Simulation summary

InAu2AsS4 (space group P1) by sX-LDA → computed VBM–CBM gap 1.52 eV
CsRbSn2O3 (space group R-3m) by LDA → computed VBM–CBM gap 1.02 eV
LiNbO3-type zinc metastannate, +1.5% uniaxial strain along [1-100] by HSE06 → computed VBM–CBM gap 3.07 eV [expt.: unstrained ZnSnO3 (R3c): band gap 3.4 eV]
YbNi4Cd (space group F-43m), -3% biaxial strain in the (111) plane by OFR2 (remark: 4f levels left out) → computed VBM–CBM gap 0.00 eV
AlSiP (space group P3m1), -4.5% biaxial strain in the (0001) plane, other dimensions held by rSCAN → computed VBM–CBM gap 0.76 eV
AgAl5 (space group P-1) by optB86b-vdW → computed VBM–CBM gap 0.00 eV
Ir3Au (space group Cmmm) by r2SCAN → computed VBM–CBM gap 0.00 eV
KTlSeS (space group Ima2), +2.25% uniaxial strain along [010] by HSE06 → computed VBM–CBM gap 2.12 eV
lutetium niobate (space group P2/c) by DD-RSH-CAM → computed VBM–CBM gap 6.17 eV
LaCuS2 (space group P3m1), +1.5% shear strain between [0001] and [1-100] by HISS → computed VBM–CBM gap 3.10 eV
Si3Se4 (space group Pbam), +1.6% uniaxial strain along [010], other dimensions held by HSE06 → computed VBM–CBM gap 0.00 eV
NbTaS3Te (space group P3m1) by AM05+SOC → computed VBM–CBM gap 0.00 eV
CsKAuP (space group P2_1/m), at 2 GPa by HSE06 → computed VBM–CBM gap 1.34 eV
HfZr2S2Se2Te2 (space group Cm), +1.2% biaxial strain in the (001) plane by rVV10 → computed VBM–CBM gap 0.00 eV
Sr2Rh3Mg (space group R-3m) by PBEsol → computed VBM–CBM gap 0.00 eV
RhPd (space group P3m1) by HSEsol+SOC → computed VBM–CBM gap 0.00 eV